{"formula": "the Σ3 (55-7)/(-1-13)[1-10] asymmetric tilt grain boundary in diamond-cubic C", "xc": "r²SCAN", "remark": "from thin grains and few k-points, so it can be tenths of an eV off; a lower structure may exist; may depend on the cell's size", "highest occupied level vs. bulk VBM [eV]": -0.30, "lowest unoccupied level with respect to the bulk conduction band bottom [eV]": -0.19}
{"formula": "Σ21 (4-21)[11-2] symmetric tilt grain boundary in diamond-cubic Si", "xc": "GGA-PBEsol", "remark": "from thin grains and few k-points, so it can be tenths of an eV off", "highest occupied level vs. bulk VBM [eV]": -0.09, "lowest unoccupied level with respect to the bulk conduction band bottom [eV]": 0.19}